Relaxed structures from a DFT study of Cu on Al's site at the Al core of the 30° Shockley partial in AlP (F-43m)

They can include metastable forms and reference structures, such as a clean host or a free molecule. Learned potentials proposed many of the starting structures, and made any amorphous part.

The defect in the dipole's cell (Al287CuP288, charge -2), relaxed in r2SCAN:
576
Lattice="20.7067 -18.9869 0.9243 19.6401 18.9869 -0.847 0 0 15.4947" pbc="T T T"
P 12.064 9.086 -0.361
Al 27.742 9.866 -0.306
P 16.601 5.922 -0.198
P 23.322 5.911 -0.173
Al 18.844 6.704 -0.168
Al 25.554 6.695 -0.227
P 18.815 9.074 -0.181
P 25.518 9.069 -0.23
Al 14.314 9.875 -0.245
Al 21.053 9.859 -0.178
P 14.341 12.245 -0.219
Al 23.284 13.017 -0.173
Al 23.399 3.536 -0.116
Al 16.671 3.556 -0.134
P 21.054 12.231 -0.142
Al 16.585 13.033 -0.148
P 16.658 15.403 -0.059
P 23.308 15.39 -0.099
Al 14.696 0.403 0.037
Al 21.291 0.379 0.027
Al 18.9 16.205 -0.04
P 12.532 -0.444 0.127
Al 12.557 -2.82 0.272
Al 25.987 -2.78 0.274
P 28.301 -6.688 0.376
Al 10.36 -6.082 0.448
P 30.531 -3.447 0.401
Al 30.54 -5.785 0.457
P 10.396 -3.754 0.453
P 8.101 -6.762 0.57
Al 5.881 -2.793 0.683
Al 32.754 -2.739 0.794
P 5.932 -0.409 0.816
Al 3.773 0.431 0.922
P 39.806 -0.405 1.026
Al 37.576 0.388 1.091
P 32.987 -0.372 1.178
P 4.088 2.786 1.16
Al 6.362 3.561 1.224
P 6.421 5.93 1.324
Al 33.305 3.605 1.415
P 33.352 5.975 1.453
Al 8.681 6.705 1.498
P 9.254 -0.592 1.613
P 11.03 2.717 1.608
P 31.089 2.911 1.565
P 13.215 5.919 1.648
Al 28.884 6.752 1.598
P 28.869 9.118 1.615
Al 10.939 9.93 1.551
Al 13.271 3.551 1.721
P 26.672 5.926 1.703
Al 15.464 6.711 1.726
P 15.447 9.08 1.703
Al 24.404 9.853 1.716
P 24.397 12.226 1.747
P 29.004 -0.513 1.823
P 17.799 2.758 1.824
P 24.515 2.751 1.822
Al 20.04 3.542 1.834
Al 26.743 3.543 1.758
P 19.967 5.914 1.775
Al 22.205 6.697 1.764
P 22.171 9.07 1.755
Al 17.69 9.867 1.754
P 17.707 12.239 1.789
Al 19.944 13.029 1.805
Al 24.671 0.371 1.93
P 20.001 15.402 1.888
Al 22.234 16.206 1.865
P 15.722 -0.4 2.027
P 22.429 -0.409 1.964
Al 11.359 0.388 1.981
Al 17.949 0.392 1.98
P 18.09 -16.22 2.128
Al 20.318 -15.419 2.09
P 20.329 -3.559 2.101
Al 15.854 -2.77 2.132
Al 22.576 -2.78 2.104
Al 30.992 0.609 2.137
P 20.39 -13.047 2.166
Al 22.629 -12.253 2.174
Al 15.935 -12.241 2.224
P 15.943 -9.869 2.249
P 22.655 -9.884 2.2
Al 18.175 -9.086 2.204
Al 24.9 -9.083 2.242
P 18.153 -6.715 2.187
P 24.897 -6.724 2.213
Al 20.392 -5.928 2.169
P 13.634 -3.572 2.231
P 27.16 -3.527 2.186
Al 13.676 -5.946 2.269
Al 27.138 -5.849 2.277
Al 9.225 -2.898 2.304
Cu 29.359 -2.78 2.257
P 29.41 -9.901 2.38
Al 11.468 -9.114 2.377
P 11.455 -6.748 2.409
P 31.659 -6.682 2.425
Al 6.982 -5.981 2.518
Al 33.908 -5.919 2.629
P 6.999 -3.614 2.569
Al 7.242 0.4 2.625
P 33.967 -3.555 2.714
Al 36.222 -2.784 2.804
P 2.747 -0.404 2.869
Al 0.531 0.403 2.925
P 36.451 -0.413 3.003
Al 34.209 0.35 3.098
P 7.544 2.721 3.145
P 34.387 2.75 3.317
Al 32.235 6.736 3.409
Al 9.825 3.471 3.479
Al 30.025 3.657 3.533
P 9.819 5.862 3.462
P 29.992 6.02 3.527
P 12.064 9.085 3.51
Al 12.064 6.704 3.562
Al 25.558 6.706 3.643
P 25.525 9.081 3.643
Al 14.312 9.88 3.628
Al 27.751 9.88 3.564
Al 28.003 0.327 3.744
P 27.849 2.746 3.684
P 14.407 2.753 3.696
Al 16.66 3.544 3.743
Al 23.399 3.539 3.75
P 16.595 5.914 3.676
P 23.327 5.915 3.699
Al 18.84 6.701 3.706
P 18.817 9.073 3.692
Al 21.055 9.862 3.696
P 21.066 12.237 3.73
P 14.333 12.252 3.653
Al 16.577 13.034 3.727
Al 23.299 13.029 3.699
P 21.166 2.754 3.778
P 16.639 15.405 3.816
P 23.358 15.408 3.772
Al 18.88 16.203 3.834
P 19.089 -0.405 3.909
P 25.752 -0.417 3.892
Al 14.541 0.394 3.931
Al 21.315 0.382 3.888
P 21.432 -16.21 4.021
Al 23.677 -15.409 4.029
Al 19.21 -2.774 4.03
Al 25.973 -2.793 4.036
P 12.279 -0.408 4.047
Al 16.963 -15.432 4.078
P 17.038 -13.049 4.146
P 23.753 -13.039 4.113
Al 19.269 -12.255 4.11
P 19.289 -9.88 4.138
Al 21.529 -9.088 4.133
P 21.514 -6.719 4.115
Al 17.035 -5.934 4.126
Al 23.763 -5.925 4.128
P 16.98 -3.565 4.064
P 23.698 -3.561 4.066
Al 26.003 -12.243 4.176
P 26.04 -9.872 4.19
Al 14.826 -9.096 4.197
P 14.807 -6.727 4.189
P 28.309 -6.681 4.23
P 30.577 -3.448 4.182
Al 12.493 -2.775 4.151
P 12.601 -9.888 4.283
Al 28.291 -9.053 4.289
Al 10.307 -5.921 4.33
Al 30.556 -5.792 4.335
P 10.258 -3.511 4.342
P 8.094 -6.737 4.443
Al 5.956 -2.79 4.551
P 6.226 -0.413 4.642
Al 32.804 -2.789 4.67
Al 31.109 0.621 4.734
Al 3.957 0.398 4.768
P 39.743 -0.406 4.91
Al 37.519 0.391 4.974
P 4.12 2.767 5.025
P 33.181 -0.446 5.07
Al 6.381 3.549 5.081
P 6.43 5.922 5.186
Al 33.326 3.608 5.277
P 33.357 5.977 5.33
P 31.125 2.887 5.448
Al 8.685 6.701 5.364
Al 10.945 9.912 5.428
P 10.984 2.686 5.507
P 13.203 5.901 5.525
Al 28.879 6.758 5.475
P 28.866 9.121 5.489
Al 13.247 3.526 5.604
Al 26.731 3.545 5.599
P 19.968 5.913 5.648
P 26.668 5.927 5.574
Al 15.456 6.7 5.598
Al 22.206 6.695 5.635
P 15.444 9.072 5.573
P 22.17 9.068 5.628
Al 24.402 9.849 5.589
Al 17.689 9.863 5.626
P 24.392 12.22 5.625
P 29.174 -0.368 5.733
P 17.804 2.758 5.694
P 24.506 2.752 5.692
Al 20.043 3.542 5.705
P 17.709 12.235 5.658
Al 19.946 13.028 5.673
P 20.006 15.403 5.75
Al 22.239 16.211 5.722
P 15.74 -0.406 5.838
P 22.408 -0.41 5.848
Al 17.961 0.391 5.821
Al 24.639 0.373 5.8
P 18.076 -16.218 6.001
Al 20.308 -15.416 5.964
P 20.387 -13.042 6.04
Al 22.627 -12.242 6.047
Al 20.39 -5.929 6.045
P 20.323 -3.56 5.985
P 27.13 -3.531 6.045
Al 15.855 -2.775 5.988
Al 22.566 -2.778 5.976
Al 29.405 -2.72 6.042
Al 15.939 -12.24 6.098
P 15.943 -9.868 6.129
P 22.659 -9.872 6.073
Al 18.175 -9.086 6.08
Al 24.908 -9.076 6.114
P 18.151 -6.715 6.067
P 24.906 -6.707 6.083
Al 13.68 -5.952 6.125
Al 27.163 -5.897 6.139
P 13.636 -3.581 6.062
Al 11.236 0.378 6.066
P 29.411 -9.904 6.248
Al 11.468 -9.119 6.217
P 11.457 -6.755 6.214
P 31.669 -6.701 6.303
Al 6.977 -5.992 6.404
Al 9.196 -2.892 6.405
Al 33.918 -5.93 6.518
P 6.976 -3.629 6.482
P 33.979 -3.562 6.619
Al 36.23 -2.778 6.694
P 2.771 -0.397 6.672
Al 7.118 0.422 6.714
Al 0.547 0.404 6.751
P 36.422 -0.405 6.916
Al 34.188 0.402 7.025
P 7.505 2.756 7.041
P 9.206 -0.582 7.084
P 34.392 2.78 7.201
P 9.811 5.874 7.338
Al 32.23 6.747 7.282
Al 9.802 3.489 7.368
Al 30.01 3.621 7.382
P 29.996 5.992 7.391
Al 12.063 6.701 7.439
P 12.068 9.08 7.388
Al 27.742 9.865 7.44
P 27.823 2.775 7.545
P 16.6 5.922 7.548
Al 25.553 6.695 7.519
P 25.518 9.069 7.518
Al 14.319 9.869 7.503
P 14.348 12.24 7.529
Al 28.001 0.401 7.616
P 14.431 2.756 7.565
Al 23.398 3.536 7.626
Al 16.671 3.556 7.612
P 23.321 5.91 7.574
Al 18.844 6.704 7.578
P 18.815 9.074 7.565
Al 21.053 9.859 7.569
P 21.055 12.231 7.604
Al 16.591 13.03 7.6
Al 23.284 13.018 7.573
P 23.309 15.391 7.647
P 25.771 -0.4 7.744
P 21.162 2.752 7.655
P 16.663 15.402 7.688
Al 18.906 16.206 7.707
P 19.054 -0.401 7.79
Al 14.696 0.402 7.784
Al 21.29 0.381 7.77
P 21.438 -16.21 7.884
Al 23.684 -15.411 7.889
P 16.96 -3.558 7.941
P 23.714 -3.556 7.932
Al 19.194 -2.77 7.907
Al 25.97 -2.765 7.945
P 12.532 -0.445 7.874
Al 16.973 -15.424 7.957
P 17.042 -13.044 8.022
P 23.755 -13.04 7.978
Al 19.272 -12.251 7.985
Al 26.008 -12.256 8.043
P 19.295 -9.877 8.012
Al 21.534 -9.085 8.008
P 21.521 -6.715 7.988
Al 17.024 -5.93 8.002
Al 23.769 -5.925 8.006
Al 12.556 -2.82 8.019
P 26.038 -9.881 8.062
Al 14.815 -9.09 8.072
P 14.791 -6.717 8.066
P 28.299 -6.698 8.113
P 30.561 -3.471 8.112
P 12.582 -9.865 8.157
Al 28.291 -9.078 8.164
Al 10.359 -6.082 8.195
Al 30.551 -5.858 8.205
P 10.396 -3.754 8.2
P 8.1 -6.763 8.317
Al 5.881 -2.793 8.429
Al 32.824 -2.735 8.545
P 5.932 -0.409 8.563
Al 3.773 0.431 8.669
P 39.808 -0.405 8.773
Al 37.58 0.391 8.834
P 33.003 -0.371 8.927
P 4.088 2.786 8.907
Al 6.362 3.56 8.971
P 6.42 5.929 9.072
Al 33.31 3.604 9.161
P 33.35 5.973 9.201
Al 8.682 6.698 9.246
P 31.084 2.915 9.314
Al 28.884 6.751 9.342
Al 10.945 9.908 9.303
P 9.254 -0.592 9.36
P 11.03 2.716 9.355
P 13.217 5.915 9.396
P 26.672 5.922 9.45
P 28.868 9.116 9.361
Al 13.272 3.548 9.468
Al 26.739 3.541 9.502
P 19.966 5.914 9.522
Al 15.465 6.707 9.474
Al 22.203 6.697 9.511
P 15.45 9.077 9.452
P 22.17 9.07 9.502
Al 17.693 9.865 9.502
Al 24.402 9.855 9.462
P 17.711 12.237 9.537
P 24.396 12.227 9.494
P 29 -0.421 9.593
P 17.797 2.759 9.571
P 24.513 2.753 9.57
Al 20.038 3.543 9.581
Al 19.947 13.028 9.552
P 20.006 15.402 9.635
Al 22.238 16.206 9.612
P 22.426 -0.407 9.712
Al 11.359 0.387 9.728
Al 17.947 0.393 9.727
Al 24.66 0.378 9.678
Al 20.32 -15.417 9.836
P 20.332 -3.559 9.849
P 15.721 -0.4 9.775
P 18.091 -16.217 9.874
P 20.392 -13.043 9.913
Al 22.632 -12.25 9.921
P 22.658 -9.878 9.948
P 18.154 -6.715 9.934
Al 20.393 -5.928 9.917
P 27.098 -3.553 9.938
Al 15.852 -2.769 9.88
Al 22.576 -2.776 9.852
Al 31.059 0.636 9.924
Al 15.935 -12.242 9.971
P 15.942 -9.87 9.996
Al 18.175 -9.086 9.951
Al 24.905 -9.086 9.99
P 24.897 -6.717 9.961
Al 13.675 -5.946 10.016
Al 27.149 -5.919 10.03
P 13.633 -3.573 9.978
Al 29.349 -2.737 9.981
P 29.41 -9.905 10.129
Al 11.468 -9.115 10.124
Al 9.225 -2.898 10.051
P 11.454 -6.749 10.156
P 31.669 -6.696 10.179
Al 6.981 -5.98 10.264
P 6.998 -3.613 10.316
Al 33.926 -5.934 10.381
Al 7.242 0.4 10.372
P 33.982 -3.563 10.471
Al 36.245 -2.785 10.556
P 2.749 -0.404 10.616
Al 0.532 0.404 10.672
P 36.464 -0.415 10.751
Al 34.233 0.356 10.852
P 7.543 2.72 10.892
P 34.39 2.754 11.065
Al 9.825 3.469 11.227
P 9.819 5.86 11.211
Al 32.236 6.737 11.159
Al 30.031 3.666 11.289
P 29.991 6.024 11.275
Al 12.066 6.697 11.31
P 12.068 9.076 11.26
Al 27.751 9.881 11.311
P 14.407 2.753 11.445
P 27.852 2.753 11.432
P 16.595 5.913 11.424
P 23.326 5.915 11.445
Al 25.556 6.708 11.389
P 18.817 9.073 11.44
P 25.524 9.082 11.388
Al 14.315 9.874 11.377
Al 21.055 9.862 11.444
P 14.338 12.246 11.406
Al 23.3 13.029 11.447
P 21.164 2.755 11.525
Al 16.659 3.543 11.492
Al 23.396 3.54 11.501
Al 18.84 6.7 11.454
P 21.067 12.237 11.478
Al 16.583 13.031 11.476
P 23.358 15.409 11.52
P 25.74 -0.409 11.648
Al 21.312 0.384 11.639
Al 27.973 0.356 11.578
P 16.649 15.402 11.566
Al 18.888 16.203 11.582
P 19.088 -0.404 11.656
Al 14.541 0.393 11.679
P 21.433 -16.209 11.768
Al 16.968 -15.429 11.825
Al 23.677 -15.409 11.776
P 16.98 -3.564 11.81
P 23.706 -3.561 11.812
Al 19.209 -2.773 11.778
P 12.278 -0.409 11.794
P 17.039 -13.047 11.894
P 23.753 -13.038 11.861
Al 19.27 -12.253 11.858
Al 26.003 -12.246 11.924
P 19.291 -9.878 11.885
P 26.037 -9.873 11.94
Al 14.826 -9.096 11.945
Al 21.531 -9.087 11.882
P 14.807 -6.727 11.936
P 21.516 -6.716 11.862
Al 17.035 -5.934 11.873
Al 23.764 -5.928 11.889
Al 12.492 -2.775 11.899
Al 25.96 -2.771 11.86
P 12.601 -9.888 12.03
Al 28.291 -9.072 12.044
P 28.301 -6.692 11.994
P 30.566 -3.454 11.985
Al 10.306 -5.921 12.077
Al 30.553 -5.848 12.09
P 10.257 -3.511 12.089
P 8.094 -6.736 12.19
Al 5.957 -2.79 12.299
Al 32.855 -2.761 12.422
P 6.227 -0.413 12.389
Al 3.958 0.398 12.516
Al 31.112 0.63 12.523
P 39.747 -0.406 12.657
Al 37.525 0.393 12.728
P 33.191 -0.431 12.821
P 4.12 2.767 12.772
Al 6.381 3.548 12.828
P 6.429 5.921 12.934
Al 33.333 3.61 13.031
P 33.358 5.978 13.079
Al 8.685 6.7 13.113
P 31.126 2.899 13.204
Al 28.878 6.762 13.226
P 28.866 9.124 13.235
Al 10.944 9.914 13.171
P 10.984 2.686 13.256
P 13.203 5.9 13.274
P 26.667 5.931 13.317
Al 15.456 6.7 13.347
P 15.445 9.072 13.323
Al 24.402 9.85 13.337
P 17.804 2.758 13.442
P 24.505 2.753 13.44
Al 13.247 3.526 13.353
Al 26.728 3.551 13.358
P 19.969 5.913 13.396
Al 22.206 6.696 13.384
P 22.17 9.068 13.376
Al 17.689 9.862 13.374
P 17.71 12.234 13.408
P 24.392 12.22 13.373
Al 19.946 13.028 13.421
P 29.176 -0.361 13.51
Al 20.043 3.542 13.455
P 20.007 15.402 13.499
Al 22.24 16.211 13.471
P 15.74 -0.406 13.585
P 22.406 -0.41 13.595
Al 17.96 0.392 13.57
Al 24.635 0.375 13.579
P 18.078 -16.216 13.749
Al 20.31 -15.415 13.712
P 20.325 -3.56 13.727
Al 15.855 -2.775 13.735
Al 22.568 -2.778 13.735
P 20.388 -13.041 13.787
Al 15.941 -12.238 13.846
Al 22.627 -12.242 13.796
P 22.659 -9.871 13.822
Al 18.175 -9.085 13.828
P 18.151 -6.715 13.814
P 24.906 -6.705 13.838
Al 20.39 -5.929 13.796
P 13.636 -3.58 13.809
P 27.131 -3.525 13.821
Al 11.236 0.377 13.814
P 15.944 -9.867 13.876
Al 24.908 -9.075 13.869
Al 13.68 -5.952 13.872
Al 27.161 -5.892 13.918
Al 29.408 -2.712 13.914
P 29.411 -9.905 14.002
Al 11.468 -9.118 13.965
P 11.457 -6.754 13.961
P 31.663 -6.699 14.055
Al 6.977 -5.991 14.152
P 6.976 -3.629 14.23
Al 9.196 -2.892 14.153
Al 33.912 -5.925 14.262
P 33.975 -3.559 14.37
Al 36.228 -2.78 14.438
P 2.772 -0.397 14.42
Al 0.548 0.403 14.501
Al 7.118 0.422 14.462
P 36.425 -0.407 14.663
P 9.206 -0.582 14.832
Al 34.191 0.398 14.799
P 7.505 2.756 14.789
P 34.395 2.779 14.951
Al 32.231 6.75 15.032
Al 9.802 3.49 15.115
Al 30.006 3.629 15.145
P 9.811 5.875 15.087
P 29.997 6 15.139
Al 12.061 6.707 15.185
P 14.431 2.757 15.314
P 27.821 2.787 15.29
Al 28.022 0.411 15.445
P 21.163 2.751 15.403
P 19.055 -0.402 15.537
P 25.781 -0.406 15.494
P 21.438 -16.211 15.632
Al 23.684 -15.411 15.637
Al 16.974 -15.424 15.707
P 23.755 -13.041 15.725
Al 19.272 -12.251 15.734
P 21.519 -6.716 15.735
Al 17.025 -5.929 15.749
P 16.962 -3.557 15.687
P 23.712 -3.554 15.677
Al 19.196 -2.771 15.653
P 17.042 -13.044 15.77
Al 26.007 -12.254 15.791
P 19.294 -9.878 15.76
P 26.039 -9.881 15.812
Al 14.816 -9.089 15.82
Al 21.533 -9.085 15.758
P 14.791 -6.716 15.813
Al 23.767 -5.92 15.766
P 12.583 -9.863 15.904
Al 28.289 -9.06 15.915
